r2SCAN predicts that LaFePO (space group P4/nmm, no. 129) has a density of 5.83 g/cm³, an energy above competing phases of -83 meV/atom and a cohesive energy of 5.78 eV/atom.
DD-r2SCANH with spin-orbit coupling gives Ba2GaTaO6 (space group Fm-3m, no. 225) an excess of the least direct gap over the band gap by DD-r2SCANH of 0.00 eV.
HSE06 predicts that TlZnF3 (space group Pm-3m, no. 221) has a computed least direct gap of 5.22 eV and a computed band gap with spin-orbit coupling of 4.90 eV.
r2SCAN predicts that BaCdAs2O7 (space group P-1, no. 2) has a density of 5.27 g/cm³, an energy above competing phases of -19 meV/atom and a cohesive energy of 4.48 eV/atom.
HSE06 with spin-orbit coupling predicts that Rb2ZrAs2 (space group Ibam, no. 72) has a band gap with spin-orbit coupling in HSE06 of 1.20 eV, a spin splitting at the valence edge in HSE06 of 0.000 meV, a Rashba coefficient of the valence edge in HSE06 of 0.00 eV Å, a spin splitting at the conduction edge in HSE06 of 0.000 meV, a Rashba coefficient of the conduction edge in HSE06 of 0.00 eV Å and a valley splitting of the valence edge in HSE06 of 0.000 meV.
r2SCAN+rVV10 with independent particles and HSE06's gap predicts that CaCuBO3 (space group P21/m) has an electronic permittivity by independent particles of 3.80, a Abbe number of 14.8, a spread of the onset of absorption between polarisations of 1.15 eV, a limiting solar efficiency of a film 500 nm thick of 1.7 % and an absorption coefficient at 589 nm of 0.00 per μm.
r2SCAN+rVV10 gives YCuOS (space group P4/nmm, no. 129) a static dielectric constant of 19.
r2SCAN predicts that BaCdO2 (space group Pnma, no. 62) has an electronic permittivity of 4.65, a lowest optical vibration at Γ of 51 cm⁻¹ and a highest vibration at Γ, with the longitudinal shift of 484 cm⁻¹.